First-principles data

Within r2SCAN-D4/SMD//B3LYP-D4, the hydrolysis of the Si-Si bond in SiF$_{3}$-SiH$_{2}$SiH$_{3}$ (a cluster model of silicon) in aqueous solution (associative pathway in pure water, 3 extra explicit H2O) (remark: this method missed its lab check) is found to have a largest free energy barrier at 25 °C measured from the reactants or any preceding minimum of 74.8 kJ/mol and a decadic logarithm of the Eyring–Polanyi rate per bond in s⁻¹ at 25 °C in neat water of -0.3.

H$_{3}$PO$_{4}$-assisted hydrolysis of the Si–N bond in the SiCN cluster model SiF$_{3}$-N(CH$_{3}$)SiH$_{3}$ in aqueous solution (3 added explicit waters, c(etchant) = 1 mol/L, associative path instead of the lowest path located) was studied in r2SCAN-D4/SMD//B3LYP-D4 (remark: this method missed its lab check; rough, as a constrained structure stands in for a saddle; ωB97M-V's Si-N barriers are far below those from measured etch rates), where its largest free energy barrier at 25 °C measured from the reactants or any preceding minimum equals 48.5 kJ/mol.

Within r2SCAN-D4/SMD//B3LYP-D4, the aqueous cleavage of the Si-O bond of SiF3-OSi(OH)3 (a cluster model of SiO2) by acid hydrolysis with H3O⁺ (1 further explicit water, etchant at 1 mol/L, associative path) (remark: this method missed its lab check; a lower path may exist; with so few waters the barrier may be far off) is found to have a largest free energy barrier at 25 °C measured from the reactants or any preceding minimum of 101.5 kJ/mol and a per-bond log10 TST rate (rate in s⁻¹) for 1 M etchant at T = 25 °C of -5.0.

Si-O bond breaking by H$_{3}$PO$_{4}$(aq) in SiO$_{2}$ modeled as a Si(OSiH$_{3}$)F$_{2}$-OSiH$_{3}$ cluster (extra explicit waters: 6, etchant: 1 M, mechanism: associative) was studied in PBE0-D3(BJ)/SMD//B3LYP-D4 (remark: this method missed its lab check), where its largest free energy barrier at 25 °C measured from the reactants or any preceding minimum equals 69.1 kJ/mol and its per-bond log10 TST rate (rate in s⁻¹) for 1 M etchant at T = 25 °C equals 0.7.

the Si(OH)$_{2}$-O Si-O bond of the ring Si(OH)$_{2}$O(SiH$_{2}$O)$_{2}$ (a strained SiO$_{2}$ cluster model) cleaved by HF with HCl in water (associative alternative to the most favorable pathway found, 1 M etchant as a preformed complex, 3 added explicit waters) was studied in ωB97M-V/SMD//B3LYP-D4 (remark: this method missed its lab check), where its largest free energy barrier at 25 °C measured from the reactants or any preceding minimum equals 60.2 kJ/mol.

the combined attack of H$_{3}$PO$_{4}$(aq) and H$_{3}$O⁺(aq) that cleaves the Si–N bond in silicon nitride modeled as the cluster Si(NH$_{2}$)F$_{2}$-NHSiH$_{3}$ (associative route in 1 M pre-associated etchant with 3 extra explicit solvent waters) was studied in PBE0-D3(BJ)/SMD//B3LYP-D4 (remark: this method missed its lab check; probably overstates the barrier, as another protonated group would leave first; ωB97M-V's Si-N barriers are far below those from measured etch rates), where its largest free energy barrier at 25 °C measured from the reactants or any preceding minimum equals 51.3 kJ/mol and its log10 of the per-bond transition state theory rate in s⁻¹ at 25 °C with 1 M preformed etchant complex equals 3.8.

the aqueous oxidation of the Ge-Si bond of GeH(OH)2-SiH3 (a cluster model of SiGe) by H2O2 with NH3 (3 further explicit waters, etchant at 1 mol/L, its parts already together, multistep oxidation) was studied in LC-ωPBE-D3(BJ)/SMD//B3LYP-D4 (remark: this method missed its lab check; ωB97M-V's barriers for Ge and SiGe are far above those from measured etch rates), where its largest free energy barrier at 25 °C measured from the reactants or any preceding minimum equals 82.0 kJ/mol and its log10 of the per-bond transition state theory rate in s⁻¹ at 25 °C with 1 M preformed etchant complex equals -1.6.

Within ωB97M-V/SMD//B3LYP-D4, the aqueous oxidation of the Si-Si bond of SiH(OSiH3)2-SiH3 (a cluster model of silicon's native oxide) by peracetic acid with HF (+3 explicit H2O, [preassociated etchant] = 1 M, stepwise oxidation) (remark: this method missed its lab check) is found to have a largest free energy barrier at 25 °C measured from the reactants or any preceding minimum of 94.6 kJ/mol and a log10 of the per-bond transition state theory rate in s⁻¹ at 25 °C with 1 M preformed etchant complex of -3.8.

Within r2SCAN-D4/SMD//B3LYP-D4, Ga–O bond cleavage in Ga(OH)$_{2}$(H$_{2}$O)-OGa(OH)$_{2}$(H$_{2}$O) (a cluster model of Ga$_{2}$O$_{3}$) by F⁻ in aqueous solution (3 additional explicit waters, etchant concentration 1 mol/L, via initial coordination of the entering group to the metal) (remark: this method missed its lab check; the metal has fewer neighbors than in many solids, so may react far more easily than its film; the metal may hold too few waters; ωB97M-V's barriers on metals are below measured ones; forms with a further bridge, which can be much lower, were left out) is found to have a largest free energy barrier at 25 °C measured from the reactants or any preceding minimum of 22.1 kJ/mol and a per-bond log10 TST rate (rate in s⁻¹) for 1 M etchant at T = 25 °C of 8.9.

Within LC-ωPBE-D3(BJ)/SMD//B3LYP-D4, Si-N bond breaking by aqueous NH$_{4}$⁺/HF$_{2}$⁻ etchant in the Si nitride model cluster Si(NH$_{2}$)$_{2}$(OH)-N(SiH$_{3}$)$_{2}$ (associative alternative to the most favorable pathway found, 1 M etchant as a preformed complex, 3 added explicit waters) (remark: this method missed its lab check; ωB97M-V's Si-N barriers are far below those from measured etch rates) is found to have a largest free energy barrier at 25 °C measured from the reactants or any preceding minimum of 94.7 kJ/mol.

Within ωB97M-V/SMD//B3LYP-D4, the aqueous cleavage of the Si-O bond of Si(CH3)2-O in the ring Si(CH3)2O(SiH2O)2 (a cluster model of a low-k organosilicate) by H3PO4 (3 further explicit waters, etchant at 1 mol/L, an alternative to the lowest path found, associative path) (remark: this method missed its lab check) is found to have a largest free energy barrier at 25 °C measured from the reactants or any preceding minimum of 102.7 kJ/mol.

Si–Si bond scission by HF$_{2}$⁻ in water for the silicon model cluster Si(SiH$_{3}$)F$_{2}$–SiH$_{3}$ (extra explicit waters: 4, etchant: 1 M, mechanism: associative) was studied in ωB97M-V/C-PCM//B3LYP-D4 (remark: this method missed its lab check), where its largest free energy barrier at 25 °C measured from the reactants or any preceding minimum equals 59.9 kJ/mol and its per-bond log10 TST rate (rate in s⁻¹) for 1 M etchant at T = 25 °C equals 2.3.

aqueous-phase scission of the aluminum–nitrogen bond in AlCl2(H2O)-NH2 (a molecular model for AlN) by HF (extra explicit waters: 3, etchant: 1 M, path: new group binds to the metal first) was studied in ωB97M-V/SMD//B3LYP-D4 (remark: this method missed its lab check; the metal has fewer neighbors than in many solids, so may react far more easily than its film; the metal may hold too few waters; ωB97M-V's barriers on metals are below measured ones), where its largest free energy barrier at 25 °C measured from the reactants or any preceding minimum equals 57.4 kJ/mol and its per-bond log10 TST rate (rate in s⁻¹) for 1 M etchant at T = 25 °C equals 2.7.

Within r2SCAN-D4/SMD//B3LYP-D4, the aqueous cleavage of the Si-Si bond of SiH(SiH3)2-SiH3 (a cluster model of silicon) by HF (1 further explicit water, etchant at 1 mol/L, associative path) (remark: this method missed its lab check) is found to have a largest free energy barrier at 25 °C measured from the reactants or any preceding minimum of 160.4 kJ/mol and a per-bond log10 TST rate (rate in s⁻¹) for 1 M etchant at T = 25 °C of -15.3.

Within LC-ωPBE-D3(BJ)/SMD//B3LYP-D4, the aqueous oxidation of the Si-Si bond of SiF-Si at a corner of a ten-atom cage cut from silicon and capped with H, as on a (111) face (a cluster model of silicon) by HO2⁻ (3 further explicit waters, etchant at 1 mol/L, multistep oxidation) (remark: this method missed its lab check) is found to have a Gibbs energy of activation at 25 °C taken as the largest increase from the reactants or any preceding minimum on or off the reaction path of 67.3 kJ/mol and a per-bond log10 TST rate (rate in s⁻¹) for 1 M etchant at T = 25 °C of 1.0.

Si–O bond cleavage in Si(OH)$_{2}$F-OH by H2O in the aqueous phase (associative pathway in pure water, 3 extra explicit H2O) was studied in PBE0-D3(BJ)/SMD//B3LYP-D4 (remark: this method missed its lab check), where its largest free energy barrier at 25 °C measured from the reactants or any preceding minimum equals 52.6 kJ/mol and its decadic logarithm of the Eyring–Polanyi rate per bond in s⁻¹ at 25 °C in neat water equals 3.6.

the aqueous reaction Si(NH$_{2}$)$_{3}$-N(SiH$_{3}$)$_{2}$ + NH$_{2}$O⁻ (Si–N scission, SiN_x cluster model) (extra explicit waters: 3, etchant: 1 M, mechanism: associative) was studied in r2SCAN-D4/SMD//B3LYP-D4 (remark: this method missed its lab check; ωB97M-V's Si-N barriers are far below those from measured etch rates), where its largest free energy barrier at 25 °C measured from the reactants or any preceding minimum equals 54.6 kJ/mol and its per-bond log10 TST rate (rate in s⁻¹) for 1 M etchant at T = 25 °C equals 3.2.

Within ωB97M-V/C-PCM//B3LYP-D4, the aqueous cleavage of the Si-N bond of Si(OH)3-NHSi(NH2)3 (a cluster model of silicon nitride) by HF (3 further explicit waters, etchant at 1 mol/L, associative path) (remark: this method missed its lab check; ωB97M-V's Si-N barriers are far below those from measured etch rates) is found to have a largest free energy barrier at 25 °C measured from the reactants or any preceding minimum of 43.2 kJ/mol and a per-bond log10 TST rate (rate in s⁻¹) for 1 M etchant at T = 25 °C of 5.2.

silicon–hydrogen bond scission in SiH$_{3}$-H on reaction with NH$_{2}$O⁻ under aqueous conditions (extra explicit waters: 3, etchant: 1 M, mechanism: associative) was studied in ωB97M-V/SMD//B3LYP-D4 (remark: this method missed its lab check), where its largest free energy barrier at 25 °C measured from the reactants or any preceding minimum equals 68.2 kJ/mol, its per-bond log10 TST rate (rate in s⁻¹) for 1 M etchant at T = 25 °C equals 0.9 and its Eyring log(k$_{2}$/M⁻¹ s⁻¹) per bond at 25 °C and infinite dilution equals 0.9.

the aqueous cleavage of the Si-Si bond of SiH(OSiH3)(SiH3)-SiH3 (a cluster model of silicon's native oxide) by HF with H3O⁺ (direct mechanism with no adduct intermediate, 3 additional explicit waters, preformed etchant complex at 1 mol/L) was studied in ωB97M-V/SMD//B3LYP-D4 (remark: this method missed its lab check), where its largest free energy barrier at 25 °C measured from the reactants or any preceding minimum equals 126.7 kJ/mol and its log10 of the per-bond transition state theory rate in s⁻¹ at 25 °C with 1 M preformed etchant complex equals -9.4.

the aqueous cleavage of the Ge-Si bond of Ge(SiH3)(OH)F-SiH3 (a cluster model of SiGe) by HF2⁻ (3 further explicit waters, etchant at 1 mol/L, an alternative to the lowest path found, associative path) was studied in r2SCAN-D4/SMD//B3LYP-D4 (remark: this method missed its lab check; rough, as a constrained structure stands in for a saddle; ωB97M-V's barriers for Ge and SiGe are far above those from measured etch rates), where its largest free energy barrier at 25 °C measured from the reactants or any preceding minimum equals 128.5 kJ/mol.

Within ωB97M-V/SMD//B3LYP-D4, H$_{3}$O⁺-mediated acidic hydrolysis of the Si-H bond of SiH$_{2}$(SiH$_{3}$)-H in water (model of silicon) (microsolvated by 3 additional H2O, c(etchant) = 1 mol/L, direct path without an adduct) (remark: this method missed its lab check; probably too high, as the hydronium must stay beside the bond) is found to have a largest free energy barrier at 25 °C measured from the reactants or any preceding minimum of 134.0 kJ/mol, a per-bond log10 TST rate (rate in s⁻¹) for 1 M etchant at T = 25 °C of -10.7 and an Eyring log(k$_{2}$/M⁻¹ s⁻¹) per bond at 25 °C and infinite dilution of -10.7.

F⁻ attack on Si(SiH$_{3}$)$_{3}$–H (molecular model of silicon) in water with rupture of the Si–H bond (extra explicit waters: 6, etchant: 1 M, mechanism: associative) was studied in r2SCAN-D4/SMD//B3LYP-D4 (remark: this method missed its lab check), where its largest free energy barrier at 25 °C measured from the reactants or any preceding minimum equals 105.1 kJ/mol and its per-bond log10 TST rate (rate in s⁻¹) for 1 M etchant at T = 25 °C equals -5.6.

the cleavage of the Si–O bond in Si(OH)$_{3}$-OH by aqueous H$_{3}$PO$_{4}$ (no extra explicit waters, [etchant] = 1 mol/L, alternative (non-lowest) associative route) was studied in r2SCAN-D4/SMD//B3LYP-D4 (remark: this method missed its lab check), where its largest free energy barrier at 25 °C measured from the reactants or any preceding minimum equals 52.8 kJ/mol.